Calculated properties

| compound | system | method | remark | result |
|---|---|---|---|---|
| In-Ga-Zn oxide (amorphous, 1:2:1 metal atomic ratio) | O atom (bonded to 1 In, 1 Ga and 2 Zn; 3.43 Å from the defect) at an O vacancy (charge +2; the missing O was bonded to 1 In, 1 Ga and 1 Zn; nearest metals Zn at 2.4 Å, Ga at 2.8 Å, In at 2.9 Å, Ga at 3.1 Å and Ga at 3.2 Å) | LAK on r²SCAN geometries | such values missed their lab check; a learned potential made the glass | ¹⁷O quadrupole coupling constant (C_Q) 3.71 MHz |
| reaction Rh(acac)(CO)2* → Rh(acac)(CO)* + CO* on Rh(211) precovered with 1.7 acac per nm² | 1.78 nm² cell, acac: acetylacetonate | r²SCAN+rVV10//rev-vdW-DF2 | the same calculation in rev-vdW-DF2 missed its lab check on clean surfaces' barriers; any barrier to entering the layer is left out; the slab's lower magnetic state isn't used | TS energy vs. gas-phase reactant -3.23 eV |